DFT results

| Crystal | Symmetry | System | Method | Remark | Result |
|---|---|---|---|---|---|
| low-cristobalite SiO2(101) with 4.9 single silanol groups per square nanometre | - | reaction O-Hf(MeCp)2(OMe)* + H2O → O-Hf(MeCp)(OH)(OMe)* + MeCpH (co-reactant's ligand exchange; following O-H* + Hf(MeCp)2Me(OMe) → O-Hf(MeCp)2(OMe)* + CH4; the grafted Hf is bonded to one O of the surface), 1.63 nm² supercell | HSE06-D3(BJ)//r²SCAN+rVV10 | r2SCAN+rVV10 missed its lab check on barriers; a higher saddle may lie on the way | activation barrier (from the adsorbed state) 1.31 eV; transition-state energy (relative to the separated reactants) 0.56 eV; reverse barrier (from the adsorbed products) 0.93 eV; overall barrier (largest rise from any state to a later one, desorption included) 1.31 eV |
| substitutional Al on the Ru site in amorphous Ru46W28N26 | - | average over sites | RPBE on r²SCAN geometries | not checked against measurements; a learned potential made the glass; only 1 site gave a value; sites were chosen for an easy hop of the host's atom | barrier to hop into a neighbouring Ru vacancy 0.50 eV; activation energy of the vacancy hop relative to Ru's own (barrier difference less binding) -0.07 eV |
| LuRh3B2 | P6/mmm | - | r²SCAN | not checked against measurements | share of the projected density of states at the Fermi level (B p orbitals) 19 % |
| amorphous In-Ga-Zn oxide (In:Ga:Zn = 1:1:2) | - | O atom (bonded to 1 In and 3 Zn; 3.29 Å from the defect) at an O vacancy holding one H (charge -1; as H on metal; the missing O was bonded to 1 Ga and 2 Zn; nearest metals Ga at 1.8 Å, Zn at 2.0 Å, Zn at 2.6 Å, Zn at 3.2 Å and Zn at 3.7 Å) | LAK on r²SCAN geometries | such values missed their lab check; a learned potential made the glass; it may ionize in a larger cell; metals trap two of the electrons, and in HSE06 such forms are almost never as stable as charge +1; includes a lasting rearrangement of the glass | quadrupole coupling C_Q of ¹⁷O 1.89 MHz |
| HfZrO4 | Pc | La on Hf's site, polar orthorhombic phase, Hf and Zr in alternate (001) planes, charge +2, spin 3/2, about C1 symmetry, nucleus: La with 8 O at 2.29 to 2.95 Å, part of the defect, 4.66 Å from the atom with the most spin | HSE | a lower, rearranged state exists; the defect's images may have set the spin's place | net spin on the atom (in its Voronoi cell) 0.041 electrons; net s spin on the atom (in its PAW sphere) 0.005 electrons; net p spin on the atom (in its PAW sphere) 0.027 electrons; net d spin on the atom (in its PAW sphere) 0.006 electrons; net f spin on the atom (in its PAW sphere) 0.007 electrons |
| Ag | Fm-3m, no. 225 | interstitial O (O_i) diffusion, at the top of the highest barrier on the 3D diffusion pathway, 4 Ag neighboring O | r²SCAN | - | vibrational energy ħω of O in the fixed host (lower of two modes across the path) 54 meV; vibrational energy ħω of O in the fixed host (higher of two modes across the path) 54 meV |
| elementary step SiH(CH3)2* + * → Si(CH3)2* + H* on Ni(111) | - | - | rev-vdW-DF2 | - | Si-H distance in the transition state (breaking bond) 1.95 Å; magnitude of the transition state's imaginary frequency (rigid slab) 317 cm-1; net Bader charge on the adsorbate in the transition state 0.35 e |
| a-C:H with 36 at.% H (modeled as C96H54) | - | one N2 molecule, lowest-energy solute site in one amorphous cell, centred 2.15 Å from the nearest atom of the solute-free host, minimum solute–host separation r(N–H) = 2.16 Å | rev-vdW-DF2 on r²SCAN+rVV10 geometries | not checked against measurements; the glass is a bond-switching model; for the intact gas, which may also react with the glass | solution energy (from the free gas, negative if bound) 0.26 eV |
| amorphous In-Zn-O with In:Zn = 1:2 | - | Zn atom (neighbours O at 1.88, 1.98 and 2.01 Å; H at 1.68 Å; nearest metal Zn at 2.88 Å; 1.68 Å from the defect) at an O vacancy holding two H (charge 0; as two H on metals; the missing O was bonded to 4 In; nearest metals In at 2.3 Å, In at 2.6 Å, In at 2.6 Å, In at 2.8 Å and Zn at 3.0 Å) | HSE06 on r²SCAN geometries | such values missed their lab check; a learned potential made the glass | quadrupole coupling C_Q of ⁶⁷Zn 14.8 MHz; field-gradient asymmetry η 0.68 |
| the reaction MoO2I2* + Zn* → MoO2I* + ZnI* on Mo(110) | - | - | harmonic transition-state theory on r²SCAN+rVV10//rev-vdW-DF2 | the same calculation in rev-vdW-DF2 missed its lab check on barriers; the barrier may be too low, as DFT didn't follow the whole path | log10 of the forward rate constant in s⁻¹ (200 °C, per site at unit coverages) 1.3; log10 of the forward rate constant in s⁻¹ (300 °C, per site at unit coverages) 3.3; log10 of the forward rate constant in s⁻¹ (400 °C, per site at unit coverages) 4.7 |
| a free-standing (100) film of 8 cation layers cut from rock salt (Fm-3m) MgO | - | 2×2 cell, with 4 H2O taken up on each face per 35 Å² cell | PBEsol on r²SCAN+rVV10 geometries | not checked against measurements; sensitive to the arrangement of H | magnitude of the difference between its faces' vacuum levels 0.00 eV |
| Si(100)-(2×1):Cl with one Cl per dimer atom | - | reaction SiCl4 → SiCl3* + Cl* (opening one of the surface's Si-Si bonds), surface cell area 1.18 nm² | optB88-vdW//r²SCAN+rVV10 | r2SCAN+rVV10 missed its lab check on barriers | activation barrier (from the adsorbed state) 3.57 eV; transition-state energy (relative to the separated reactants) 3.18 eV |
| Zn–Ta pair (neutral atoms, isolated) | - | lowest-energy state found, with respect to the isolated atoms | scalar-relativistic CCSD(T) | not checked against measurements | interaction energy (0.8 Å apart) 428.5 eV; interaction energy (0.9 Å apart) 255.5 eV |
| amorphous In-Ga-Zn oxide (In:Ga:Zn = 10:1:1) | - | O atom (bonded to 4 In; 3.90 Å from the defect) at an O vacancy holding two H (charge +2; as one H on metal and a hydroxyl; the missing O was bonded to 4 In; nearest metals In at 2.1 Å, In at 2.2 Å, In at 2.3 Å, In at 2.3 Å and In at 3.4 Å) | r²SCAN | not checked against measurements; a learned potential made the glass; without the cell's charged background, about 0.2 eV higher per unit of positive charge; with the core hole its sign may differ | initial-state O 1s binding-energy shift (relative to its element's mean in the defect-free film) 0.21 eV; initial-state O 1s binding-energy shift (relative to the same atom without the defect) 0.12 eV |
| free-standing (101) slab of polar orthorhombic (Pca21) ZrO2 with 8 cation layers | - | polar c axis, coverage of 3 H2O per 37 Å² on each face | LDA on r²SCAN+rVV10 geometries | not checked against measurements; includes the effect of the field from its faces' net charge; it may have no barrier to the lower form; only metastable | excess energy per surface area (mean of both faces, relative to the crystal and free H2O at 0 K) -0.285 J/m²; energy relative to the bulk monoclinic (P21/c) phase and free H2O at 0 K -42.3 meV per cation |
| β-Ga2O3 | C2/m, no. 12 | C-on-O substitution, charge +1, spin 1/2, on the O site with 3 Ga at a mean 1.87 Å, about Cs symmetry, nucleus: Ga with 3 O at 1.83 to 1.91 Å and 1 C at 1.97 Å, 1.97 Å from the atom with the most spin, mean of 2 alike | HSE | this charge is never the stable one; the isotropic part lacks core polarization | principal ⁶⁹Ga hyperfine value (smallest in size) 11.3 MHz; principal ⁶⁹Ga hyperfine value (middle in size) -18.6 MHz; principal ⁶⁹Ga hyperfine value (largest in size) -22.1 MHz |
| wurtzite AlN with Hf replacing Al at the 180° domain wall on (21-30) | - | IDB*-type boundary kinked every 2½ cells, advancing by displacement of its kinks, defect in the +1 charge state, 123 Å² of wall per defect | r²SCAN+rVV10 | - | shortest bond of Hf (at its best place at the wall) 2.00 Å; Bader charge of Hf (at its best place at the wall) 2.35 e; shortest bond of Hf (in its preferred domain) 2.02 Å; Bader charge of Hf (in its preferred domain) 2.34 e |
| clean (001)-oriented C54 TiSi2 surface | - | C atom (bonded to 2 H, C and Ga, and to Ti of the surface) of intact adsorbed GaEt3, 0.64 nm⁻² coverage | r²SCAN+rVV10 | the thin slab distorts; the surface is metastable, as it has a lower form; at best metastable, as a reacted form is lower | shortest bond length C-H 1.10 Å; longest bond length C-H 1.12 Å; bond length C-C 1.53 Å; bond length C-Ga 2.09 Å; bond length C-Ti (to the surface) 2.48 Å; height above the adsorbate-free surface's top heavy atom 2.6 Å |
| gaseous PCl2(SMe)⁺ | - | doublet, cation of: dichloro(methanethiolato)phosphine | ωB97X-D3(BJ) | - | shortest P-Cl distance (center to ligand) 1.955 Å; longest P-Cl distance (center to ligand) 1.967 Å; P-S distance 2.017 Å; Cl-P-Cl angle 110 degrees; smallest Cl-P-S angle 107 degrees; largest Cl-P-S angle 114 degrees |
| amorphous Si3N4 with 4.3 NH2 and 4.3 NH per nm² | - | C atom (in C6MoO6; bonded to O and Mo; 2.2 Å above the adsorbate-free surface's top heavy atom; one of 4 alike) of reacted Mo(CO)6 (turned into C6H2MoNO6 (with NH2 from the slab, on Si)), coverage 0.86 per nm² | r²SCAN on r²SCAN+rVV10 geometries | one small patch, and a learned potential made the glass; the surface is metastable, as it has a lower form; other products may be lower | Bader charge of C (ground state) 0.84 e; Bader charge of C (with the core hole, counting its charge) 0.29 e; adsorbate's gain of Bader electrons with the core hole (which overstates the charge transfer) 0.12; range of the initial-state C 1s shifts over the like atoms (highest less lowest) 0.07 eV |
| clean Ru(0001) | - | reaction Hf(NMe2)4 → C8H23HfN4* + H* (by C-H scission; Hf(NMe2)4 = tetrakis(dimethylamido)hafnium) at a full inhibitor layer of ethanethiol (bound by EtSH → C2H5S* + ½ H2; 6.3 per nm²), less one molecule per cell,, surface cell area 1.57 nm² | r²SCAN+rVV10 | - | reacting C-H distance at the transition state 1.99 Å; reacting H-Ru distance at the transition state 1.72 Å; reacting C-Ru distance at the transition state 2.89 Å |
| wurtzite AlN | P63mc | Si on N's site, charge -1, no free-carrier scattering, 1e20 defects/cm³, averaged over directions | r²SCAN + T-matrix and Boltzmann transport | this method missed its lab check on dopants that give free carriers; the defect's scattering is probably a little low; the change in the bonds probably reaches beyond the atoms calculated | lattice thermal conductivity at 300 K (free paths limited by boundaries to 20 nm) 26.7 W/(m K); lattice thermal conductivity at 300 K (free paths limited by boundaries to 100 nm) 52.7 W/(m K); lattice thermal conductivity at 300 K (free paths limited by boundaries to 1000 nm) 87.3 W/(m K) |
| reaction cyclo[CH2CH2CHCHCH]* → CpH* + H* on Si-terminated HfSi(210) (axes b < c < a) | - | - | r²SCAN+rVV10//rev-vdW-DF2 | not checked against measurements | reaction energy (each species adsorbed separately) 0.05 eV |
| interstitial H at the Σ5 (210)[001] symmetric tilt grain boundary in CsCl-type NiAl | - | one solute atom per 0.73 nm² | GGA-PBEsol | not checked against measurements | segregation energy from an interstitial site in bulk NiAl (negative if bound) (most stable site) -0.66 eV |
| amorphous Al2O3 with 7.2 OH per nm² | - | bis(cyclopentadienyl)dihydridomolybdenum adsorbed on a full inhibitor layer of bis(dimethylamino)dimethylsilane (bound by SiMe2(NMe2)2 + H* → SiC4H12N* + C2H7N; 1.8 per nm²), 1.11 nm² cell | transition-state theory on rev-vdW-DF2//r²SCAN+rVV10 | not checked against measurements; one patch of a glass that a learned potential made; the slab has a lower form; with estimated vibrations | Arrhenius activation energy of molecular desorption (250 °C) 0.43 eV; log10 of the rate constant of molecular desorption in s⁻¹ (150 °C) 11.9; log10 of the rate constant of molecular desorption in s⁻¹ (250 °C) 12.9 |
| RhSi | Pnma, no. 62 | B trapped at a vacancy of Si | RPBE on rescaled r²SCAN geometries | not checked against measurements | log10 of the vacancies per host atom needed to trap half of the B (100 °C) -30.4; log10 of the vacancies per host atom needed to trap half of the B (400 °C) -17.2; log10 of the vacancies per host atom needed to trap half of the B (800 °C) -11.1 |
| amorphous In-Ga-Zn oxide (In:Ga:Zn = 4:2:3) | - | Ga atom (neighbours O at 1.83, 1.88, 1.89 and 2.28 Å; nearest metal Zn at 2.83 Å; 1.8 Å from the defect) at an O vacancy (charge +1; the missing O was bonded to 1 In and 2 Ga; nearest metals Ga at 1.8 Å, In at 1.9 Å, Ga at 2.9 Å, In at 3.0 Å and Zn at 3.3 Å) | r²SCAN | not checked against measurements; a learned potential made the glass; this method's Ga and In couplings were 30 to 70% too small in two measured radicals; the isotropic part lacks core polarization; this form is never the stable one in HSE06 | isotropic ⁶⁹Ga hyperfine coupling 627 MHz; principal ⁶⁹Ga hyperfine value (smallest in size) 581 MHz; principal ⁶⁹Ga hyperfine value (middle in size) 584 MHz; principal ⁶⁹Ga hyperfine value (largest in size) 715 MHz |
| the gas-phase dissociation Ru(acac)2⁺ → Ru(acac) + acac⁺ (rearranged) | - | acac: acetylacetonato | ωB97M-V//ωB97X-D3(BJ) | not checked against measurements; a ground state's spin is unsure | dissociation energy at 0 K 6.16 eV |
| low-density non-crystalline InGaZnO4 (mass density 4.75 g/cm³) | - | O atom (neighbours Zn at 1.89 Å (which has 4 O), In at 2.06 Å (5 O), In at 2.11 Å (5 O); H at 2.29 Å; 2.29 Å from the defect) at interstitial H (charge 0; as H on metal; nearest metals In at 2.3 Å, In at 2.5 Å, In at 2.6 Å, Ga at 2.7 Å and In at 2.8 Å) | HSE06 on r²SCAN geometries | a learned potential made the glass; the structure isn't a minimum in HSE06; this form is never the stable one in HSE06 | isotropic ¹⁷O hyperfine coupling -49.8 MHz; principal ¹⁷O hyperfine value (smallest in size) -34.6 MHz; principal ¹⁷O hyperfine value (middle in size) -35.6 MHz; principal ¹⁷O hyperfine value (largest in size) -79.2 MHz |
| gas-phase reaction W((CH3)3CN)2(N(CH3)2)2 → W((CH3)3CN)(N(CH3)2)2 + (CH3)3CN | - | - | r²SCAN+rVV10//PBE0-D3(BJ) | not checked against measurements; a species has a lower, rearranged form | reaction enthalpy at 298 K 513.5 kJ/mol |
| gaseous (tert-butylimido)tris(diethylamido)niobium (Nb(NtBu)(NEt2)3) | - | C atom (bonded to 2 H, N and C; one of 6 alike), one molecule in free space | r²SCAN ΔSCF on r²SCAN+rVV10 geometries | its lab check passed, but lacked some of these elements | core-level C 1s binding energy (from the vacuum level, calibrated to one measured line) 290.74 eV; core-level C 1s binding-energy shift (relative to C bonded to 4 H in gaseous CH4) -0.10 eV; initial-state part of the C 1s shift (relative to C bonded to 4 H in gaseous CH4) 1.12 eV; final-state (screening) part of the C 1s shift (relative to C bonded to 4 H in gaseous CH4) -1.22 eV |
| aqueous conversion of [Zn(H2PO4)(H2O)5]⁺ (octahedral, singlet, ligand bound by 1 phosphoryl O, protonated at phosphoryl O ×2) to [Zn(H2PO4)(H2O)4]⁺ (trigonal bipyramidal, singlet, ligand bound by 1 phosphoryl O, protonated at phosphoryl O ×2) | - | balanced by liquid water; ligand, in any protonation state: phosphate | PBE0-D3(BJ)/SMD//B3LYP-D4 with no outer waters | not checked against measurements | standard Gibbs energy change at 25 °C 9.0 kJ/mol |